Relaxed structures from a DFT study of an O vacancy near the interface of Al2SiO5 on GaN(0001)

They can include metastable forms and reference structures, such as a clean host or a free molecule. Learned potentials proposed many of the starting structures, and made any amorphous part.

A reaction's end (Al30Ga75H6N75O75Si15, charge +2), relaxed in HSE06:
276
Lattice="11.4785 0 0 -0.4415 11.47 0 0.5053 -0.5656 23.5528" pbc="T T T"
N 3.586 0.92 0.045
N 0.471 1.659 0.077
N 2.703 3.957 0.097
N 8.075 5.545 0.091
N 10.278 7.84 0.073
N 7.234 8.603 0.066
N 0.988 10.131 0.055
N 9.376 10.867 0.092
Ga 8.454 0.716 0.507
Ga 5.384 1.492 0.497
Ga 7.571 3.73 0.566
Ga 4.518 4.507 0.578
Ga 1.423 5.29 0.637
Ga 9.872 6.003 0.628
Ga 6.696 6.819 0.639
Ga 3.638 7.525 0.554
Ga 5.847 9.83 0.579
Ga 2.809 10.553 0.609
Ga 2.246 2.189 0.702
Ga 10.691 2.995 0.67
Ga 0.582 8.324 0.662
Ga 8.937 9.075 0.736
Ga -0.336 11.374 0.728
N 8.469 0.679 2.495
N 5.399 1.438 2.488
N 7.598 3.73 2.536
N 3.619 7.548 2.549
N 5.848 9.871 2.546
N 2.293 2.183 2.628
N 10.689 2.968 2.615
N 4.517 4.485 2.559
N 1.428 5.283 2.593
N 9.825 6.028 2.589
N 6.726 6.798 2.6
N 0.562 8.32 2.6
N 2.757 10.607 2.571
N -0.347 11.368 2.648
N 8.947 9.088 2.655
Ga 6.713 0.177 3.176
Ga 3.646 0.914 3.199
Ga 8.908 2.456 3.186
Ga 5.835 3.217 3.174
Ga 2.756 3.987 3.196
Ga 11.145 4.757 3.223
Ga 8.047 5.513 3.196
Ga 4.948 6.274 3.177
Ga 1.885 7.051 3.237
Ga 10.275 7.806 3.24
Ga 7.156 8.582 3.214
Ga 4.08 9.328 3.183
Ga 1.002 10.103 3.24
Ga 9.35 10.887 3.231
Ga 0.53 1.688 3.257
N 6.72 0.166 5.148
N 5.838 3.215 5.149
N 4.952 6.273 5.145
N 3.634 0.915 5.165
N 0.538 1.679 5.21
N 8.921 2.449 5.157
N 2.749 3.975 5.165
N 11.145 4.745 5.178
N 8.05 5.505 5.169
N 1.874 7.048 5.19
N 10.27 7.814 5.195
N 7.158 8.576 5.175
N 4.074 9.334 5.156
N 0.988 10.106 5.193
N 9.364 10.875 5.184
Ga 11.574 -0.108 5.83
Ga 8.482 0.669 5.795
Ga 5.391 1.436 5.779
Ga 2.313 2.193 5.804
Ga 10.69 2.961 5.785
Ga 7.599 3.72 5.783
Ga 4.513 4.497 5.774
Ga 1.437 5.257 5.79
Ga 9.822 6.023 5.782
Ga 6.709 6.784 5.771
Ga 3.649 7.549 5.797
Ga 0.561 8.327 5.825
Ga 8.925 9.084 5.797
Ga 5.83 9.848 5.792
Ga 2.755 10.601 5.814
N 5.378 1.438 7.742
N 4.507 4.496 7.747
N 1.439 5.256 7.747
N 9.834 6.023 7.744
N 6.709 6.774 7.739
N 11.562 -0.119 7.808
N 8.493 0.661 7.761
N 2.304 2.184 7.784
N 10.697 2.957 7.752
N 7.602 3.711 7.784
N 3.657 7.536 7.755
N 0.576 8.339 7.788
N 8.928 9.076 7.762
N 5.828 9.846 7.761
N 2.745 10.592 7.788
Ga 6.712 0.172 8.345
Ga 11.161 4.74 8.346
Ga 8.059 5.533 8.306
Ga 3.629 0.896 8.401
Ga 0.527 1.672 8.382
Ga 8.953 2.429 8.36
Ga 5.799 3.216 8.351
Ga 2.751 3.983 8.379
Ga 4.955 6.264 8.417
Ga 1.897 7.039 8.381
Ga 10.283 7.819 8.355
Ga 7.156 8.556 8.363
Ga 4.064 9.306 8.417
Ga 9.347 10.844 8.43
Ga 0.991 10.118 8.468
N 6.697 0.202 10.282
N 11.178 4.733 10.312
N 8.089 5.515 10.292
N 1.912 7.032 10.32
N 10.316 7.81 10.301
N 7.144 8.525 10.317
N 3.621 0.893 10.377
N 0.494 1.669 10.356
N 8.954 2.447 10.387
N 5.809 3.232 10.36
N 2.746 3.977 10.355
N 4.972 6.231 10.403
N 4.064 9.275 10.379
N 9.295 10.839 10.427
N 0.975 10.153 10.502
Ga 7.602 3.733 10.63
Ga 9.874 6.036 10.817
Ga 5.375 1.423 10.941
Ga 2.276 2.181 10.871
Ga 1.453 5.282 10.942
Ga 6.735 6.751 10.949
Ga 0.6 8.302 10.939
Ga 5.836 9.846 10.852
Ga 11.479 -0.083 11.041
Ga 8.411 0.67 10.999
Ga 10.722 2.989 10.97
Ga 4.476 4.489 11.049
Ga 8.912 8.997 11.004
Ga 3.647 7.504 11.116
Ga 2.812 10.571 11.116
H 8.959 8.613 12.496
O 6.043 10.282 12.589
O 2.173 2.117 12.739
H 7.177 3.854 12.744
O 9.935 5.808 12.705
O 1.011 8.135 12.749
O 5.315 1.645 12.826
H 7.84 3.499 12.842
O 6.994 6.399 12.789
O 11.041 0.4 12.901
O 8.223 0.979 12.895
O 11.062 3.173 12.886
O 4.196 4.117 12.925
O 1.263 5.414 12.851
O 3.619 7.064 12.9
O 3.337 10.435 12.883
Al 0.577 1.789 13.52
Al 11.221 4.834 13.477
Al 3.767 2.245 13.61
Al 8.497 5.976 13.664
Al 6.705 1.237 13.832
Al 2.19 6.649 13.781
Al 9.513 0.208 13.903
Si 6.47 9.969 14.058
O 8.128 10.088 14.063
Si 0.589 8.784 14.166
Al 6.322 7.027 14.389
O 10.523 8.898 14.395
O 1.361 10.163 14.428
Si 2.871 10.789 14.366
Si 4.269 4.737 14.459
O 3.373 0.888 14.634
O 5.876 8.646 14.693
O 8.735 4.638 14.76
O 8.122 7.268 14.789
O 5.541 5.58 14.865
O 6.427 -0.199 14.962
O 6.998 2.462 14.982
Al 8.941 8.801 14.996
O 4.041 3.236 15.138
O 2.958 5.512 15.096
O 1.155 7.506 15.07
O 0.721 1.715 15.193
O 11.196 5.237 15.245
O 9.616 0.802 15.475
O 3.605 10.312 15.822
Si 9.742 4.77 15.975
Si 6.641 2.483 16.527
Al 0.121 6.736 16.45
O 8.827 9.517 16.497
Al 5.607 -0.327 16.642
Al 1.069 0.819 16.567
O 10.074 3.363 16.741
O 5.288 1.528 16.766
Al 3.574 2.436 16.775
O 0.791 10.573 16.84
O 1.804 3.509 16.927
O 9.684 6.114 16.915
Al 9.472 1.444 17.035
Al 2.807 5.066 16.983
O 6.584 3.923 17.18
O 2.685 0.983 17.303
O 1.478 6.18 17.43
O 11.169 8.153 17.367
Al 2.665 10.643 17.384
O 7.722 1.622 17.456
Al 11.71 3.249 17.606
O 3.891 6.611 17.688
O 6.715 6.777 17.67
O 6.534 10.206 17.675
O 11.306 1.408 17.838
O 4.015 3.895 17.763
Si 0.391 9.434 17.944
Si 8.158 9.81 17.88
Al 8.417 6.738 18.228
O 2.023 9.062 18.184
O 4.218 10.833 18.194
O 9.298 -0.17 18.352
Si 5.339 6.911 18.491
Al 2.421 7.332 18.468
Al 5.579 4.098 18.597
O 8.389 8.474 18.769
O 11.291 4.13 19.025
O 11.214 10.23 19.147
O 8.831 5.314 19.246
O 5.01 8.333 19.193
Al 5.443 10.084 19.203
Al 10.758 0.208 19.264
O 9.174 2.547 19.294
Al 7.556 1.719 19.362
O 5.414 5.612 19.529
O 6.22 2.821 19.618
Si 9.77 4.076 19.593
O 7.05 0.077 19.963
O 2.064 6.956 20.064
O 10.698 0.931 20.913
O 5.331 10.011 21.073
O 10.155 3.775 21.215
O 1.725 -0.388 21.307
O 7.71 2.001 21.296
O 1.431 2.571 21.326
O 2.322 4.73 21.333
O 9.379 7.319 21.305
O 8.02 9.85 21.336
O 4.628 2.646 21.402
O 6.34 7.512 21.363
O 2.919 9.027 21.388
Si 6.261 2.946 21.496
O 6.703 4.49 21.491
Al 5.674 5.884 21.516
O 0.261 6.012 21.478
Si 2.427 6.358 21.509
O 4.057 6.682 21.502
O 0.227 8.638 21.46
Si 6.733 10.788 21.478
Al 9.461 2.139 21.584
Al 0.469 4.231 21.616
Al 4.602 8.443 21.587
Al 7.92 8.141 21.724
Al 0.848 0.994 21.775
Al 3.064 3.212 21.802
Si 1.51 9.581 21.833
Si 10.864 7.308 21.866
H 4.037 0.35 22.579
H 8.533 4.995 22.625
H 9.889 10.219 22.628
N 7.173 -0.346 23.252
N 6.33 2.683 23.405
N 2.317 6.519 23.38
N 9.468 1.93 23.458
N 11.685 4.162 23.536
N 5.478 5.713 23.54
N 4.626 8.736 23.526
